First-principles data

When non-crystalline As₀.₀₇Te₀.₂₈Se₀.₆₅ is calculated with r2SCAN+rVV10 (remark: a learned potential made the glass; this method failed its lab check; its conductivities tend to be low), the Allen–Feldman κ at 600 K is 0.143 W m⁻¹ K⁻¹.

We ran r2SCAN with HSE06's shift on non-crystalline Si₀.₇₇B₀.₂₃O₁.₈₉ (remark: a learned potential made the glass) and found that its calculated E_Tauc is 8.385 eV and its refractive index (633 nm) is 1.465.

We ran r2SCAN+rVV10 on non-crystalline Ge₀.₇₅Nb₀.₁₈Bi₀.₀₇O₂.₀₆ (remark: a learned potential made the glass; the cells have voids; this method failed its lab check; its conductivities tend to be low) and found that its Allen–Feldman κ at 100 K is 0.315 W m⁻¹ K⁻¹, its Allen–Feldman κ at 150 K is 0.401 W m⁻¹ K⁻¹, its Allen–Feldman κ at 200 K is 0.455 W m⁻¹ K⁻¹, its Allen–Feldman κ at 250 K is 0.493 W m⁻¹ K⁻¹, its Allen–Feldman κ at 400 K is 0.558 W m⁻¹ K⁻¹ and its Allen–Feldman κ at 500 K is 0.581 W m⁻¹ K⁻¹.

When amorphous Si65Al30Ca5 oxynitride with 52% N is calculated with r2SCAN+rVV10 (remark: a learned potential made the glass; this method failed its lab check; its conductivities tend to be low), the Allen–Feldman κ at 600 K is 1.52 W m⁻¹ K⁻¹.

When non-crystalline silicon aluminum oxynitride (Al/(Si+Al) = 0.33, N/(N+O) = 0.38) is calculated with r2SCAN+rVV10 (remark: a learned potential made the glass), the electronic dielectric constant is 3.05 and the static dielectric constant is 6.89.

We ran r2SCAN with HSE06's shift on non-crystalline Ge₀.₁₃Sb₀.₃₃Te₀.₅₄ (remark: a learned potential made the glass; this method failed a lab check: Tauc gap, between like materials) and found that its calculated E_Tauc is 0.593 eV.

When non-crystalline Ge₀.₂₅Sb₀.₂₅Te₀.₂₂Se₀.₂₈ is calculated with r2SCAN+rVV10 (remark: a learned potential made the glass), the volumetric mass density is 5.347 g cm⁻³, the E-modulus is 24.074 GPa, the mean coordination number is 2.827, the avg. bond length is 2.662 Å and the energy of formation is -0.053 eV atom⁻¹.

We ran r2SCAN+rVV10 on non-crystalline Sn₀.₃₈In₀.₃₂Si₀.₃O₁.₈₄ (remark: a learned potential made the glass) and found that its 300 K min. thermal conductivity (Cahill-Pohl) is 0.90 W m⁻¹ K⁻¹, its high-temperature amorphous limit of thermal conductivity (Cahill–Pohl) is 1.0 W m⁻¹ K⁻¹, its longitudinal acoustic velocity is 4.89 km s⁻¹ and its transverse sound velocity vt is 2.57 km s⁻¹.

We ran r2SCAN on non-crystalline Hf₀.₈Sc₀.₁₄Y₀.₀₆O₁.₉ (remark: a learned potential made the glass) and found that its static dielectric constant is 19.568.

We ran r2SCAN+rVV10 on non-crystalline Ge₀.₁₃As₀.₁₅Se₀.₇₂ (remark: a learned potential made the glass) and found that its density d is 4.24 g cm⁻³.

We ran r2SCAN+rVV10 on non-crystalline Zn₀.₄₉In₀.₃₅Ga₀.₁₆Ox (remark: a learned potential made the glass) and found that its specific heat capacity in the harmonic approximation at 500 K is 0.496 J/g·K and its specific heat capacity in the harmonic approximation at 600 K is 0.509 J/g·K.

When non-crystalline C-H-Si (14 at.% H and 13 at.% Si, balance C, 2.051 g/cc) is calculated with r2SCAN+rVV10 (remark: a learned potential made the glass; this method failed its lab check; its conductivities tend to be low), the Allen–Feldman κ at 100 K is 0.375 W m⁻¹ K⁻¹, the Allen–Feldman κ at 150 K is 0.605 W m⁻¹ K⁻¹, the Allen–Feldman κ at 200 K is 0.799 W m⁻¹ K⁻¹, the Allen–Feldman κ at 250 K is 0.956 W m⁻¹ K⁻¹, the Allen–Feldman κ at 400 K is 1.26 W m⁻¹ K⁻¹ and the Allen–Feldman κ at 500 K is 1.37 W m⁻¹ K⁻¹.